First-principles data

USi2(100) slab (I4_1/amd), 7.7 Å thick film / DFT (r2SCAN) / mean distance to the nearest neighbour: 2.488 Å / distance between the film's outermost nuclei: 6.137 Å / shortest distance between two atoms: 2.255 Å
Li4ZnN2(11-20) slab (R-3m), 5.4 Å thick film / hybrid DFT (HSE06) / mean distance to the nearest neighbour: 1.911 Å / distance between the film's outermost nuclei: 3.954 Å / shortest distance between two atoms: 1.815 Å